Ta2WRh9 (P4/mmm)
functional: r²SCAN
interband contribution to ε<sub>2</sub> at 3 eV: 37
interband contribution to ε<sub>2</sub> at 5 eV: 10

NiCo(TeO3)2 (C2)
functional: r2SCAN+U
elastic stiffness C44: 21.4 GPa
elastic stiffness C55: 36.3 GPa
elastic stiffness C66: 27.4 GPa
elastic stiffness C15: 2.6 GPa
elastic stiffness C25: 6.8 GPa
elastic stiffness C35: 5.1 GPa